Compound  Case  Theory  Remark  Initial-state Zn 1s core-level shift (CLS) from the mean Zn binding energy in the defect-free film [eV]  Initial-state contribution to the Zn 1s binding energy shift, referenced to the same atom with no defect present [eV]
amorphous 3:1:2 indium-gallium-zinc oxide  Zn atom (bonded to 4 O; 2.48 Å from the defect) at two interstitial H from a split H2 (charge 0; as one H on metal and a hydroxyl; the metals nearest to either H are Zn at 1.6 Å, Zn at 1.9 Å, Ga at 2.3 Å, Zn at 2.5 Å and In at 2.7 Å)  r²SCAN  not checked against measurements; a learned potential made the glass; includes a lasting rearrangement of the glass; with the core hole its sign may differ  0.58  0.65
amorphous In-Ga-Zn oxide (In:Ga:Zn = 10:1:1)  Zn atom (bonded to 4 O; 3.25 Å from the defect) at interstitial H (charge +1; as a hydroxyl; nearest metals Ga at 2.4 Å, In at 2.6 Å, In at 2.8 Å, In at 2.9 Å and Zn at 3.2 Å)  r²SCAN  not checked against measurements; a learned potential made the glass; includes a lasting rearrangement of the glass; without the cell's charged background, about 0.2 eV higher per unit of positive charge; with the core hole its sign may differ  -0.44  0.07
amorphous 1:3:6 indium-gallium-zinc oxide  Zn atom (neighbours O at 1.93, 1.98 and 2.00 Å; H at 1.62 Å; nearest metal Zn at 2.72 Å; 1.62 Å from the defect) at an O vacancy holding one H (charge -1; as H on metal; the missing O was bonded to 1 Ga and 3 Zn; nearest metals Zn at 1.9 Å, Zn at 2.0 Å, Ga at 2.1 Å, Zn at 2.7 Å and Ga at 2.8 Å)  r²SCAN  not checked against measurements; a learned potential made the glass; metals trap two of the electrons, and in HSE06 such forms are almost never as stable as charge +1; without the cell's charged background, about 0.2 eV higher per unit of positive charge; with the core hole its sign may differ  0.42  0.44
amorphous In-Zn-O with In:Zn = 1:5  Zn atom (bonded to 4 O; 3.63 Å from the defect) at an O vacancy (charge 0; the missing O was bonded to 1 In and 3 Zn; nearest metals Zn at 1.7 Å, In at 1.8 Å, Zn at 2.1 Å, Zn at 2.2 Å and Zn at 3.2 Å)  r²SCAN  not checked against measurements; a learned potential made the glass; includes a lasting rearrangement of the glass; with the core hole its sign may differ  0.28  0.10
amorphous 1:4:1 indium-gallium-zinc oxide  Zn atom (bonded to 5 O and 1 H; to 5 O without the defect; 1.80 Å from the defect) at interstitial H (charge -1; as H on metal; nearest metals Ga at 1.6 Å, Zn at 1.8 Å, Ga at 2.8 Å, Ga at 2.9 Å and In at 3.1 Å)  r²SCAN  not checked against measurements; a learned potential made the glass; usually not the lowest form at this charge; includes a lasting rearrangement of the glass; without the cell's charged background, about 0.2 eV higher per unit of positive charge; with the core hole its sign may differ  0.10  -0.09
amorphous Ga-Zn-O with Ga:Zn = 1:2  Zn atom (bonded to 4 O; 3.61 Å from the defect) at an O vacancy (charge +2; the missing O was bonded to 1 Ga and 3 Zn; nearest metals Zn at 2.3 Å, Zn at 2.4 Å, Zn at 2.7 Å, Ga at 3.0 Å and Ga at 3.5 Å)  r²SCAN  not checked against measurements; a learned potential made the glass; without the cell's charged background, about 0.2 eV higher per unit of positive charge; with the core hole its sign may differ  0.31  0.01
amorphous Ga-Zn-O with Ga:Zn = 1:1  Zn atom (bonded to 4 O; 2.90 Å from the defect) (the lower in shift of 2 such) at interstitial H (charge -1; as H on metal; nearest metals Zn at 1.6 Å, Zn at 1.8 Å, Ga at 2.8 Å, Zn at 2.9 Å and Zn at 2.9 Å)  r²SCAN  not checked against measurements; a learned potential made the glass; usually not the lowest form at this charge; without the cell's charged background, about 0.2 eV higher per unit of positive charge; with the core hole its sign may differ  -0.05  -0.09
amorphous Ga-Zn-O with Ga:Zn = 1:5  Zn atom (bonded to 4 O; 3.90 Å from the defect) at an O vacancy (charge 0; the missing O was bonded to 1 Ga and 2 Zn; nearest metals Zn at 1.6 Å, Zn at 1.6 Å, Ga at 1.6 Å, Zn at 3.2 Å and Zn at 3.4 Å)  r²SCAN  not checked against measurements; a learned potential made the glass; with the core hole its sign may differ  -0.22  0.09